bixbyite In2O3 [Ia-3], N on O's site, net spin 0 μB at charge +5 and 1 μB at charge +4
functional: HISS + one-dimensional multiphonon theory with HSE06 coupling
remark: it has rearranged away from the named sites; an unsure charge correction; the same atoms are lower as another defect; from an extrapolated curve; other routes probably dominate; depends on where the coupling is taken; such values missed their lab check badly, and real capture can be far faster
direct multiphonon-emission cross section for conduction-band electron capture at room temperature, q = +5: 6.8e-18 cm²

aqueous reaction Ga(OH)2(H2O)-OSi(OH)3 + F⁻ (Ga–O cleavage, Ga silicate cluster model), alternative path (not the lowest found) with the incoming ligand adding to the metal first, 3 extra explicit waters, 1 M etchant
functional: ωB97M-V/C-PCM//B3LYP-D4
remark: this method missed its lab check; the metal has fewer neighbors than in many solids, so may react far more easily than its film; the metal may hold too few waters; ωB97M-V's barriers on metals are below measured ones; forms with a further bridge, which can be much lower, were left out
ΔG‡ at 25 °C (maximum rise in G from the reactants or any prior minimum): 53.6 kJ/mol

Pt(CH2CHCH2)2(ads) on Pt(111)
functional: r2SCAN+rVV10//rev-vdW-DF2
remark: the same calculation in rev-vdW-DF2 missed its lab check on binding energies
harmonic ΔG_ads at 200 °C, 10 Pa: -2.38 eV
harmonic ΔG_ads at 300 °C, 10 Pa: -2.07 eV
harmonic ΔG_ads at 400 °C, 10 Pa: -1.77 eV

amorphous Si28B6P4O75 (BPSG, 3 B : 2 P : 14 Si), reaction Si-O + H2S → Si-SH + H-O of one molecule with one Si-O bond, search over bonds of this kind, lowest result
functional: r2SCAN on r2SCAN+rVV10 geometries
remark: barely checked against measurements; the glass is a bond-switching model; probably about 0.2 eV too low, to judge by coupled cluster on molecules; includes a lasting rearrangement of the glass
transition-state energy relative to the gas-phase molecule and pristine glass: 1.35 eV

amorphous InGaZnO4 with 6.9 OH per nm², band of the bend of OH bonded to Ga (the higher in wavenumber of 2 such; one mode per cell) at the reacting site after the step O-GaMe2* + H2O → O-GaMe(OH)* + CH4 (earlier: GaMe3 binds at O-H and loses Me as CH4), 1.2 nm² cell
functional: PBEsol
remark: not checked against measurements; one small patch, and a learned potential made the glass; the product may have lower forms; rough, from few k-points
in-plane IR intensity per cell (x + y): 200 km/mol

Mo-site-doped 2H-MoTe2 (P63/mmc) with an atomic ratio V/(Mo + V) of 2% (2.6×10²⁰ cm⁻³), layered bulk crystal, periodic neutral dopants, pristine r2SCAN+rVV10 cell, no SOC
functional: LAK on r2SCAN+rVV10 geometries
remark: not checked against measurements
V contribution to the conduction band minimum: 1.4 %
spin splitting at the bottom of the conduction band (E_minority − E_majority): 0.007 eV

amorphous oxide of Ga and Zn in the atomic ratio 1:2, O atom (bonded to 1 Ga and 2 Zn at 1.87 to 1.96 Å), no defects, quench #5
functional: HSE06 on r2SCAN geometries
remark: such values missed their lab check; a learned potential made the glass
¹⁷O quadrupolar coupling constant C_Q: 3.69 MHz

amorphous oxide of In and Ga in the atomic ratio 3:1, In atom (bonded to 5 O; 3.38 Å from the defect) at an O vacancy holding one H (charge +1; as H on metal; the missing O was bonded to 3 In and 1 Ga; nearest metals In at 2.1 Å, Ga at 2.2 Å, In at 2.2 Å, In at 2.5 Å and In at 3.4 Å)
functional: LAK on r2SCAN geometries
remark: such values missed their lab check, which had only other elements; a learned potential made the glass
¹¹⁵In C_Q: 286 MHz

pristine α-quartz SiO2(0001) reconstructed to close the surface with siloxane bridges, reaction ZrCp(NMe2)3 → Zr(C5H5)(NMe2)2* + NMe2* (dissociative adsorption), cell area 1.44 nm²
functional: r2SCAN+rVV10
remark: one edge is a state of the slab's back
pre-reaction HOMO level of the slab relative to E_vac: -8.78 eV
position of the initial slab's lowest empty electronic state relative to E_vac: -2.26 eV

bare W(110), surface W atom (bonded to 10 W, and to Cl of the adsorbate; level with the adsorbate-free surface's top heavy atom; one of 9 alike) beside reacted WOCl4 (split into ClOW (on W) and 3 × Cl (on W)), coverage 0.88 per nm²
functional: r2SCAN ΔSCF on r2SCAN+rVV10 geometries
remark: its lab check passed, but had no case like this; other products may be lower
binding energy of the W 4f7/2 photoemission line (zero at the Fermi level, calibrated using one measured line): 31.21 eV
XPS chemical shift of W 4f7/2 from the substrate component: -0.19 eV
initial-state contribution to the substrate-referenced tungsten 4f7/2 binding-energy shift: 0.00 eV
W 4f7/2 core-level shift from the substrate line (final-state part only): -0.19 eV

H transfer from adsorbed SiH3N(CH3)2 to the surface, leaving adsorbed SiH2N(CH3)2, on Si-terminated C54-TiSi2(111) already bearing 4.4 CH3CH(CH3)O per square nanometer, supercell area of 1.36 nm²
functional: rev-vdW-DF2
remark: this method missed its lab check on clean surfaces' barriers; the surface itself rearranges; the layer rearranges into a lower form than its reference; an adsorbed state may be short-lived; it may split as it lands; the layer has a lower arrangement that the search missed; counts from the reactant's rearranged layer; the top may be too high, as its layer is in a higher form than the reactant's; the search may have missed a lower arrangement of the layer
activation energy from the adsorbed reactant: 1.70 eV

niobium nitride Nb4N3 [I4/mmm], vacancy-mediated migration of Mn, substituting for Nb, as a complex with a vacant Nb site
functional: optB86b-vdW on r2SCAN geometries
remark: not checked against measurements; activation energies built on it missed their lab check
barrier to migration parallel to the (001) plane: 3.17 eV
upper limit on the migration energy for diffusion in all three dimensions: 3.52 eV
highest saddle-point energy for solute jumps, relative to the most stable solute–vacancy pair: 1.04 eV